Computed values

| Crystal | Case | Theory | Remark | ΔHf (EF = E_VBM + Eg/2) [eV] |
|---|---|---|---|---|
| ferroelectric orthorhombic hafnium oxide | sulfur on the oxygen site, Wyckoff position 4a at (0.13, 0.43, 0.36), chemical potentials most favourable to the defect | r2SCAN with HSE06 band edges | further charges may be stable | 2.21 |